1. AsGaO4 [Cmmm]: r2SCAN meta-GGA density ρ 6.06 g/cm3, ΔE vs. competing phases 34 meV/atom, cohesive energy per atom 4.46 eV/atom [measured: AsGaO4 (hexagonal, P3121): density = 4.2 g/cm³]
2. SScSe [P-1]: r2SCAN+rVV10 density ρ 4.09 g/cm3, ΔE vs. competing phases 54 meV/atom, cohesive energy per atom 5.06 eV/atom
3. face-centered cubic Ne: rev-vdW-DF2 density ρ 1.50 g/cm3, ΔE vs. competing phases -30 meV/atom [measured: density = 1.51 g/cm³ (fcc)]
4. CdMg2S4Zn [I-42m]: r2SCAN meta-GGA density ρ 3.29 g/cm3, ΔE vs. competing phases 20 meV/atom, cohesive energy per atom 3.48 eV/atom
5. GaLi3Pd2 [I4_1/amd]: r2SCAN meta-GGA density ρ 6.08 g/cm3, ΔE vs. competing phases 3 meV/atom, cohesive energy per atom 3.14 eV/atom, N(EF) 0.30 per eV per atom
6. hexagonal close-packed Zr: r2SCAN+rVV10 density ρ 6.51 g/cm3, cohesive energy per atom 5.97 eV/atom, N(EF) 0.763 per eV per atom [measured: density = 6.49 g/cm³ (hcp, 298 K), cohesive energy = 6.33 eV per atom (sublimation energy)]
7. CaFe2O4 [Cmcm]: r2SCAN+U+rVV10 density ρ 4.82 g/cm3, ΔE vs. competing phases 21 meV/atom [measured: CaFe2O4 (Pnma): density = 4.68 g/cm³]
8. Bi3LaTe6 [C2/m]: r2SCAN meta-GGA density ρ 6.70 g/cm3, ΔE vs. competing phases 39 meV/atom, cohesive energy per atom 3.08 eV/atom
9. CaFe2O4-type BaGd2O4: r2SCAN meta-GGA density ρ 7.57 g/cm3, ΔE vs. competing phases -32 meV/atom, cohesive energy per atom 6.54 eV/atom
10. PmMg2Ir [Cmcm]: r2SCAN meta-GGA density ρ 7.22 g/cm3, ΔE vs. competing phases 15 meV/atom, N(EF) 0.57 per eV per atom
11. CaB2O4 [Pbcn]: r2SCAN meta-GGA density ρ 2.71 g/cm3, ΔE vs. competing phases 22 meV/atom, cohesive energy per atom 6.60 eV/atom [measured: density = 2.715 g/cm³ (single crystal, X-ray density, X-ray diffraction)]
12. AsMn3 [Cmcm]: r2SCAN meta-GGA density ρ 7.03 g/cm3, ΔE vs. competing phases 156 meV/atom, cohesive energy per atom 3.26 eV/atom, N(EF) 0.53 per eV per atom
13. Ag2CdGeTe3Se [Cm]: r2SCAN meta-GGA density ρ 5.83 g/cm3, ΔE vs. competing phases 17 meV/atom, cohesive energy per atom 2.75 eV/atom
14. defect chalcopyrite Ga2Se4Zn: r2SCAN meta-GGA density ρ 5.10 g/cm3, ΔE vs. competing phases -26 meV/atom, cohesive energy per atom 3.24 eV/atom [measured: density = 5.21 g/cm³ (defect chalcopyrite, structure uncertain)]
15. Ag8Ga7O16Sb [R-3m], spin polarization neglected: HSE06 hybrid DFT density ρ 7.10 g/cm3
16. Pt3S8Ta2 [Pbam]: r2SCAN meta-GGA density ρ 7.44 g/cm3, ΔE vs. competing phases -22 meV/atom, cohesive energy per atom 5.23 eV/atom
17. B20 CoSi [P2_13]: r2SCAN meta-GGA density ρ 6.86 g/cm3, ΔE vs. competing phases -104 meV/atom, cohesive energy per atom 5.18 eV/atom, N(EF) 0.14 per eV per atom [measured: density = 6.6 g/cm³ (cubic)]
18. langasite-type Ba3Fe3NbO14Si2: r2SCAN+U density ρ 4.73 g/cm3, ΔE vs. competing phases 3 meV/atom
19. Sr23PtNb4O32 [Cm]: r2SCAN meta-GGA density ρ 4.94 g/cm3, ΔE vs. competing phases 49 meV/atom, cohesive energy per atom 5.70 eV/atom
20. Co2Mg3O7 [P2/c]: r2SCAN meta-GGA density ρ 4.43 g/cm3, ΔE vs. competing phases 181 meV/atom, cohesive energy per atom 4.76 eV/atom
21. Sr3Sn2O7 [Cmcm]: r2SCAN meta-GGA density ρ 5.97 g/cm3, ΔE vs. competing phases 1 meV/atom, cohesive energy per atom 5.22 eV/atom
22. Sc2InS4 [Fd-3m]: r2SCANh density ρ 3.53 g/cm3
23. Pd4C [Pm-3m]: r2SCAN meta-GGA density ρ 10.55 g/cm3, cohesive energy per atom 4.55 eV/atom, N(EF) 0.675 per eV per atom
24. NbSe4Tl3 [I-43m]: r2SCAN meta-GGA density ρ 6.73 g/cm3, ΔE vs. competing phases -57 meV/atom, cohesive energy per atom 3.56 eV/atom